Simulation summary

Ga8Ge2O15 in C2/m, (10-1) surface; r2SCAN; surface energy per unit area 0.50 J/m²
Be$_2$CdTe$_3$(010) surface in Cmc2$_1$, #36; r2SCAN+rVV10; surface energy per unit area 0.45 J/m²
MnRh2O4 in Fd-3m, (310) surface; r2SCAN; surface energy per unit area 1.72 J/m²
Zn$_4$Rb$_3$As$_4$Br(104) surface in P4/mmm, #123; PBEsol; surface energy per unit area 0.37 J/m²
IrLa$_4$O$_7$(111) surface in C2/m, #12; r2SCAN; surface energy per unit area 0.88 J/m²
ZrNb2W in Fm-3m, (110) surface; PBEsol; surface energy per unit area 2.22 J/m²
Si2C in P43212, (001) surface; r2SCAN; surface energy per unit area 1.67 J/m²
MgPbS$_2$(0001) surface in R-3m, #166; r2SCAN; surface energy per unit area 0.38 J/m²
ThGd$_2$SrAs$_4$(121) surface in P2/c, #13; r2SCAN; surface energy per unit area 0.67 J/m²
TlGeTe2 in I4/mcm, (312) surface; r2SCAN+rVV10; surface energy per unit area 0.34 J/m²
Ga$_2$ZnGeN$_4$(110) surface in I-4, #82; r2SCAN (remark: may be polar); surface energy per unit area 2.19 J/m²
PdCu6Zn in Fm-3m, (110) surface; r2SCAN; surface energy per unit area 1.70 J/m²
PbAgF$_3$(100) surface in Pnma, #62; r2SCAN+rVV10 (remark: perhaps lowered by a distortion); surface energy per unit area 0.28 J/m²
ordered In$_{0.2}$Al$_{0.8}$P(312) surface in I-4, #82; r2SCAN; surface energy per unit area 0.98 J/m²
Bi$_2$Ba$_3$O(221) surface in Pbam, #55; r2SCAN+rVV10; surface energy per unit area 0.62 J/m²
HfAs$_2$S$_2$(0001) surface in R-3m, #166; r2SCAN+rVV10; surface energy per unit area 0.14 J/m²
Al$_2$SiSe(110) surface in I-42d, #122; r2SCAN; surface energy per unit area 0.78 J/m²
potassium triniobate(010) surface in Cmcm, #63; r2SCAN+rVV10; surface energy per unit area 0.33 J/m²
NiDyB$_4$(112) surface in I4/mmm, #139, treated as non-magnetic; r2SCAN; surface energy per unit area 2.39 J/m²
Sc3HfTc2Al2 in Pn-3m, (321) surface; r2SCAN; surface energy per unit area 2.01 J/m²
NbZr$_2$(01-11) surface in P-3m1, #164; r2SCAN; surface energy per unit area 1.58 J/m²
NbSeBr3 in P2/c, (111) surface; r2SCAN+rVV10; surface energy per unit area 0.20 J/m²
W$_3$B$_2$C$_2$(10-10) surface in P6$_3$/mmc, #194; r2SCAN; surface energy per unit area 3.69 J/m²
InNiSc(11-21) surface in P-62m, #189, treated as non-magnetic; LDA; surface energy per unit area 1.46 J/m²